| crystal | symmetry | system | functional | remark | result |
|---|---|---|---|---|---|
| Ni3Si | Pm-3m, #221 | beryllium in an interstitial position | PBEsol on r2SCAN geometries | not checked against measurements | solution energy (against bulk Be) 2.30 eV |
| monoclinic HfO2 | - | copper in an interstitial position next to hafnium-site zirconium, charge 0, spin 1/2, about C1 symmetry, nucleus: Zr with 7 O at 2.10 to 2.32 Å and 1 Cu at 2.55 Å, part of the defect and with the most spin | DD-PBE0 on HSE06 geometries | not checked against measurements; this charge is never the stable one | quadrupole coupling eQVzz/h of ⁹¹Zr 16.0 MHz |
| zinc blende GaAs | F-43m, #216 | arsenic vacancy next to arsenic-site nitrogen, charge +1, C1 symmetry, local vibrational mode: the 2nd highest of 3 | r²SCAN | the cell may be too small | isotope shift of the harmonic wavenumber (¹⁵N in place of ¹⁴N at the defect's N) -13.8 cm-1 |
| borosilicate glass (Si30B8O72 model, Si:B = 15:4) | - | reaction B-O + HCl → B-Cl + H-O of one molecule with one B-O bond, at one 1.37 Å bond picked for a low transition state, with the attacked B bonded to 3 O, and the leaving O to 1 B and 1 Si at an angle of 130° to the bond | r2SCAN+rVV10 | not checked against measurements; the glass is a bond-switching model | energy of the molecule beside the bond before it reacts (relative to the free gas and the empty glass) -0.46 eV |
| hexagonal MoTe2 | - | cobalt in an interstitial position | r2SCAN+rVV10 | a lower state may be missing | unpaired electrons (charge 0) 1; unpaired electrons (charge -1) 0.0; local moment on the Co atom (charge 0, in its PAW sphere) 0.78 μB |
| initially bare MgO(100), after replacing 5.7 O per nm² by 2 Cl each | - | reaction O(surface) + 2 HCl(g) → 2 Cl(surface) + H2O(g), 1.41 nm² cell | HSE06//r2SCAN+rVV10 | not checked against measurements; a rebuilt layer, which a real surface needn't reach | mean reaction energy (from 2.8 per nm² up to this coverage) -0.87 eV |
| HCOO adsorbed on Rh(111) precovered with 1.3 (Cp) per nm² | - | 1.57 nm² cell | RPBE//rev-vdW-DF2 | the same calculation in rev-vdW-DF2 missed its lab check on clean surfaces | formation energy (against H2O(g), CH4(g) and H2(g)) 1.98 eV |
| antipolar Pbca-Hf0.5Zr0.5O2 with 12.5% of the host cations replaced by cerium | - | clamped to the polar phase's (001) plane at -2% biaxial strain, in its own lowest orientation, one quasi-random Hf14Zr14Ce4O64 cell | LDA | not checked against measurements | computed band gap (counting any defect levels) 2.2 eV |
| second transition state in the aqueous cleavage of the Si-Br bond of Si(SiH3)3-Br (a cluster model of silicon after a halogen's etch) by water | - | 2 further explicit waters, in pure water, associative path; at this point: Si-Br breaks and H transfer | B3LYP-D4/C-PCM | - | Si-Br distance (bond to the leaving group) 2.928 Å; magnitude of the imaginary frequency 493 cm-1 |
| HfO2/SiO2 on Si(001) | - | O vacancy (charge +2; 1.1 Å into the amorphous HfO2 from the SiO2/HfO2 interface nearest the channel's upper face; nearest its centre are O at 2.0 Å, O at 2.2 Å and Hf at 2.3 Å) in a stack | PBEsol on HSE06 geometries | atoms' shifts narrowly missed their lab check; one small model of the interface; includes a wider rearrangement of the stack | initial-state O 1s binding-energy shift caused by the defect (one atom 3.4 Å from the defect's centre) 0.20 eV; initial-state O 1s binding-energy shift caused by the defect (one atom 3.5 Å from the defect's centre) 0.21 eV; initial-state Si 2p binding-energy shift caused by the defect (one atom 3.6 Å from the defect's centre) 0.16 eV; initial-state O 1s binding-energy shift caused by the defect (one atom 3.6 Å from the defect's centre) 0.15 eV |
| an O vacancy near the interface of GeO2 on Ge(110) | - | 0.6 Å into the amorphous GeO2 from interface 1, at a site bonded to 2 Ge, Fermi level at the VBM of Ge, against O2 molecules | r²SCAN | one site in one model; not checked against measurements | formation energy (charge +1) 3.74 eV; formation energy (charge 0) 2.68 eV |
| substitutional Ru (for Al) at the NiAl(110)‖BLG coincidence interface | - | one solute atom per 1.04 nm², matched at 9:20 surface cells, rotated by 30°, graphene strained by 0.8% and -1.2% | rev-vdW-DF2 | not checked against measurements; an idealized interface, with no sites tried inside the graphene | segregation energy from a substitutional site in bulk NiAl (negative if bound) (most stable site) 0.00 eV |